Simulation summary

| formula | space group | lab value | method | remark | formation enthalpy [eV per atom] |
|---|---|---|---|---|---|
| monoclinic ordered In₀.₅Ga₀.₅S | P2₁/m | - | PET-OMAD-S (machine-learned potential) | - | -0.49 |
| Fe3Co4Ge | P4/mmm | - | LDA | doubtful: it includes the strain energy of another functional's geometry | -0.03 |
| Mg5InSi | P4/mmm | - | SevenNet-0 (machine-learned potential) | - | -0.02 |
| cubic Ba₃MgO | Pm3̄m | - | SevenNet-l3i5 (machine-learned potential) | - | -1.05 |
| monoclinic Cu₂HgSiSeS₃ | Cm | - | GAM | - | -0.25 |
| Pd4Mg3In5 | P-43m | - | r2SCAN+rVV10 | - | -0.47 |
| In2AlGaTe4 | Cm | - | PBEsol | - | -0.27 |
| trigonal CdSn₂Se₂Te | P3m1 | - | PBEsol | - | -0.38 |
| orthorhombic Ta₃Ge₂Si₄ | C222 | - | HSE06 | - | -0.44 |
| orthorhombic calcium hafnate | Cmcm | CaHfO3 (Pnma): formation enthalpy -433 kcal/mol (298 K) | LDA | doubtful: it includes the strain energy of another functional's geometry | -3.67 |
| monoclinic ordered Cs₁.₅K₀.₅AgAs | Pm | - | PBEsol | - | -0.36 |
| hexagonal Mg₄IrAgGe₂ | P6̄m2 | - | PBEsol | - | -0.27 |
| Ca4AuZn | P4/mmm | - | PBEsol | - | -0.35 |
| tetragonal K₂LiNbO₄ | I4̄ | - | MACE-MPA-0 (machine-learned potential) | doubtful: it relaxed to a cell whose proportions differ from the given one's by over 8% | -2.35 |
| orthorhombic Al₂SSe₂ | Imm2 | - | LDA | doubtful: it includes the strain energy of another functional's geometry | -0.92 |
| cubic MgPtAgIn | F4̄3m | - | PET-OMAD-S (machine-learned potential) | - | -0.44 |